Computed values

Compound, System, Method, Remark, "Common logarithm of the forward reaction rate coefficient (per second, from the adsorbed state) at 250 °C"
non-crystalline Si3N4 with 4.3 surface NH2 and 4.3 surface NH per square nanometer, "reaction N-H* + Ru(tmm)(CO)3 → N-Ru(CO)3(tmm·H)* (Ru(tmm)(CO)3 = tricarbonyl(trimethylenemethane)ruthenium) at a full inhibitor layer of butyltrihydroxysilane (bound by Si(nBu)(OH)3 + NH2* → SiC4H11O3* + NH3; 3.4 per nm²), 1.16 nm² slab cell, gas phase at 10 Pa", transition-state theory on optB88-vdW//r2SCAN+rVV10, "not checked against measurements; from a constrained structure, not a true saddle; its edge-sharing tetrahedra may be unusually reactive; one patch of a glass that a learned potential made; the slab has a lower form; with estimated vibrations", -29.7
a-SiO2 slab with 4.1 surface OH per nm², "reaction [C2H3O2]* + Ru(EtCp)(dmpd) → dmpd* + [C2H3O2]Ru(EtCp) (Ru(EtCp)(dmpd) = (2,4-dimethylpentadienyl)(ethylcyclopentadienyl)ruthenium) at a full inhibitor layer of acetic acid (bound by AcOH + OH* → C2H3O2* + H2O; 3.4 per nm²), less one molecule per cell,, 1.45 nm² slab cell, gas phase at 10 Pa", transition-state theory on rev-vdW-DF2//r2SCAN+rVV10, "not checked against measurements; a higher saddle may lie on the way; from a constrained structure, not a true saddle; one patch of a glass that a learned potential made; the slab has a lower form; with estimated vibrations", -27.5